Simulation summary

| formula | symmetry | system | functional | remark | result |
|---|---|---|---|---|---|
| CaSnC2O6 | R-3 | +3% biaxial strain in the (0001) plane, other dimensions held | DFT (PBEsol) | doubtful | electron band mass 1.23 mₑ |
| NiCa2AsO6 | I4/m, tetragonal | - | PBE+U | - | magnetic moment per atom 0.10 μB per atom |
| AlGa3La12 | P4/mmm, tetragonal | - | DFT (r2SCAN) | - | heat of formation -0.29 eV per atom |
| GdSH | P-6m2, hexagonal | - | DFT (PBEsol) | - | density 7.015 g/cc; mean nearest-neighbor separation 2.391 Å; a 3.745 Å; cell parameter along the c axis 3.709 Å; average distance from the Gd site to its 3 nearest neighbors 2.162 Å |
| C7H10O5 | P21, monoclinic | 3 GPa | rVV10 | doubtful: two programs disagree under rVV10 | electron band mass 4.04 mₑ |
| NbBaSb2O8 | P-3m1, trigonal | in the unit cell of BaNbP2O8 | DFT (r2SCAN) | - | N(E) within ~0.4 eV of E_F 0.238 states/eV per atom |
| Fe6SnSi | P4/mmm | no spin | DFT (PBEsol) | - | V/N 11.2 A^3/atom |
| Ni7PdPtMn3 | Pmmm, orthorhombic | 6 GPa | PET-OMat-S (machine-learned potential) | - | V/N 11.7 A^3/atom |
| HfCoSi | Pnma | - | vdW-DF-cx | - | N(E) within ~0.4 eV of E_F 0.673 states/eV per atom |
| Co2MgSi | Fm-3m, cubic | - | DFT-LDA | - | heat of formation -0.41 eV per atom |
| TaLu2LaO7 | Cmcm, orthorhombic | - | DFT (PBEsol) | - | energy at which optical absorption first reaches 10 per micrometre 4.208 eV; reflectance at 589 nm 15.90 %; RI at 589 nm 2.326; optical extinction coefficient at a wavelength of 589 nm 0.000; RI at 193 nm 2.240 |
| cubic CsPbBr3 | Pm-3m | - | DFT-LDA | - | heat of formation -1.56 eV per atom |